r²SCAN+rVV10 shifted to the HSE06 gap gives KCuScCl<sub>6</sub> [C2] a static refractive index n(0) of 1.74, an electronic part of the relative permittivity (ε<sub>el</sub>) of 3.01, an optical constant n at 589 nm of 1.77, a Δn (long-wavelength limit) of 0.112, an optical anisotropy Δn (589 nm) of 0.137 and an Abbe value of 23.

hybrid DFT (HSE06) predicts that LaUTiO<sub>6</sub> [P-31c] has a calculated band gap E<sub>g</sub> of 3.34 eV.

hybrid DFT (HSE06) gives K<sub>3</sub>Bi<sub>2</sub>CrSe<sub>6</sub> [C2/m] a calculated direct gap E<sub>g</sub>^dir of 1.89 eV and a calculated band-gap energy (incl. SOC) of 1.65 eV.

DFT (r2SCAN) predicts that TiNi<sub>15</sub>Sn<sub>4</sub> [P4/mmm] has a volume-specific absorption cross-section σ<sub>abs</sub>/V of a small sphere in H₂O (400–700 nm) of 17 μm²/μm³ and a volume-specific absorption cross-section σ<sub>abs</sub>/V of a small sphere in H₂O (700–1350 nm) of 2.8 μm²/μm³.

r²SCAN+U+rVV10 gives KZnMnCl<sub>5</sub> [C2/c] a heat of formation of -1.70 eV per atom.

r²SCAN+rVV10 predicts that RbZnPuSe<sub>3</sub> [Cmcm] has an on-site magnetic moment m_Pu of 4.83 μ_B.

r²SCAN+rVV10 gives InGaSe<sub>3</sub> [Cmc2<sub>1</sub>] an average volume per atom of 25.6 Å³ per atom.

DFT (r2SCAN) gives Ba<sub>2</sub>MgIn<sub>2</sub> [C2/m] a plasma frequency ω<sub>p</sub> of 2.18 eV, a root-mean-square Fermi velocity of 3.17 ×10⁵ m/s, a product of resistivity and mean free path of 34.6 ×10⁻¹⁶ Ω m², a ħω_p,min of 1.81 eV, a Drude plasma energy (maximum over directions) of 2.58 eV and a resistivity–mean free path product along the best axis of 25.4 ×10⁻¹⁶ Ω m².